compound & space group & case & method & remark & result \\
\hline
TaN & P-6m2 & Be migration by the vacancy mechanism, on Ta's site, paired with a vacancy of Ta & DFT-r2SCAN & not checked against measurements; a structure wasn't relaxed in its final electronic state; activation energies built on it missed their lab check & E_m along [001] 3.16 eV; upper bound on the migration barrier for three-dimensional diffusion 3.38 eV; energy of the highest solute–vacancy exchange transition state above the lowest-energy solute–vacancy pair 3.16 eV \\
ScAl & Pm-3m & indium diffusion by exchange with a vacancy, starting from an In_Sc–V_Sc pair, whose minimum-energy arrangement puts In on the Al sublattice & RPBE on r2SCAN geometries & not checked against measurements; the whole cell distorts, so it may depend on the cell's size; an upper bound; activation energies built on it missed their lab check & migration energy for three-dimensional diffusion 1.38 eV; energy of the highest solute–vacancy exchange transition state above the lowest-energy solute–vacancy pair 1.13 eV \\
diffusion of the interstitial C along the Σ9 (221)[1-10] symmetric tilt grain boundary in CsCl-type RuAl & - & - & DFT-PBEsol & not checked against measurements & E_m along [1-10] 1.42 eV; E_m along [11-4] 2.15 eV; lowest-direction migration energy relative to bulk -0.30 eV; migration barrier in the easiest direction minus the bulk's, plus the segregation energy -1.27 eV \\
iridium dioxide (IrO2) & P42/mnm & silver diffusion by exchange with a vacancy, substitutional on the Ir site, paired with V_Ir & PBEsol on r2SCAN geometries & not checked against measurements; a structure wasn't relaxed in its final electronic state; activation energies built on it missed their lab check & E_m along [001] 4.58 eV; upper bound on the migration barrier for three-dimensional diffusion 4.73 eV; energy of the highest solute–vacancy exchange transition state above the lowest-energy solute–vacancy pair 4.58 eV \\
nickel monoaluminide (NiAl) & Pm-3m & zirconium diffusion by exchange with a vacancy, starting from an Zr_Ni–V_Ni pair, whose minimum-energy arrangement puts Zr on the Al sublattice & RPBE on r2SCAN geometries & not checked against measurements; an upper bound; activation energies built on it missed their lab check & migration energy for three-dimensional diffusion 2.36 eV; energy of the highest solute–vacancy exchange transition state above the lowest-energy solute–vacancy pair 0.87 eV \\
diffusion of the interstitial B along the Σ11 (113)[1-10] symmetric tilt grain boundary in fluorite CoSi2 & - & - & DFT-r2SCAN & not checked against measurements & E_m along [1-10] 1.48 eV \\
diffusion of the pair of substitutional P and a vacancy on Si sites along the (011) twin boundary in MnP-type NiSi & - & - & DFT-PBEsol & not checked against measurements & E_m along [100] 1.60 eV; E_m along [01-1] 1.60 eV; lowest-direction migration energy relative to bulk 0.03 eV; migration barrier in the easiest direction minus the bulk's, plus the segregation energy -0.29 eV \\
Re & P63/mmc & Bi migration by the vacancy mechanism, on Re's site, paired with a vacancy of Re & PBEsol on r2SCAN geometries & not checked against measurements & migration energy for three-dimensional diffusion 2.14 eV; energy of the highest solute–vacancy exchange transition state above the lowest-energy solute–vacancy pair 0.78 eV; binding energy of the solute–vacancy pair (positive values mean binding) 0.88 eV \\
diffusion of the pair of substitutional As and a vacancy on Si sites along the (114)[1-10] symmetric tilt grain boundary in C11b WSi2 & - & - & DFT-PBEsol & not checked against measurements & E_m along [1-10] 1.98 eV; E_m along [22-1] 3.04 eV; lowest-direction migration energy relative to bulk 0.98 eV; migration barrier in the easiest direction minus the bulk's, plus the segregation energy -1.18 eV \\
RuSi & Pm-3m & V migration by the vacancy mechanism, on Si's site, paired with a vacancy of Si & PBEsol on r2SCAN geometries & not checked against measurements; a moment differs between the k-meshes; activation energies built on it missed their lab check & migration energy for three-dimensional diffusion 3.88 eV \\
diffusion of the pair of substitutional La and a vacancy on Hf sites in bulk monoclinic HfO2 & - & charge state q = -5 & DFT-r2SCAN & this method missed its lab check; no finite-size charge correction & migration barrier E_m 3.60 eV \\
Ru2Al3 & I4/mmm & copper diffusion by exchange with a vacancy, substitutional on the Ru site, paired with V_Ru & PBEsol on r2SCAN geometries & not checked against measurements; an upper bound; activation energies built on it missed their lab check & migration barrier within the (001) plane 3.30 eV; upper bound on the migration barrier for three-dimensional diffusion 6.26 eV; energy of the highest solute–vacancy exchange transition state above the lowest-energy solute–vacancy pair 2.27 eV \\